DFT results

We ran DFT-r2SCAN on orthorhombic TiNb2V9B8C4 (Cmmm) and found that its V/N is 9.6 Å³ per atom.

When cubic VW (Pm-3m) is calculated with DFT-r2SCAN, the K0 is 259 GPa.

When Fm-3m NaBr(110) on P21/c As2S3(010) is calculated with r²SCAN+rVV10, the separation work is 0.258 J/m2, the minimum atom–atom distance between film and substrate is 3.02 angstrom and the interface dipole barrier is 0.278 eV.

When a cubic aluminum(100)/cubic rubidium chloride (100) junction is calculated with r²SCAN+rVV10, the minimum atom–atom distance between film and substrate is 2.43 angstrom and the interface dipole barrier is 1.22 eV.

We ran DFT-r2SCAN on Ga on Si(001) and found that its interface energy is 0.928 J/m2.

When tantalum(110)/orthorhombic perovskite-structured yttrium orthoaluminate (001) is calculated with r²SCAN+rVV10 (remark: this method failed a lab check: a work of adhesion's change between two substrates), the ideal work of separation (W_sep) is 2.19 J/m2, the Wad (capped at 2γ_metal) is 2.19 J/m2 and the wetting angle is 104 °.

When a cubic zinc selenide (110)/tetragonal Sm2O2Te(103) junction is calculated with r²SCAN+rVV10, the separation work is 0.583 J/m2, the minimum atom–atom distance between film and substrate is 2.04 angstrom and the interface dipole barrier is 1.31 eV.

We ran DFT-HSE06 on monoclinic Na2AlSi3ON5 (Pc) and found that its calculated lowest direct bandgap is 5.30 eV.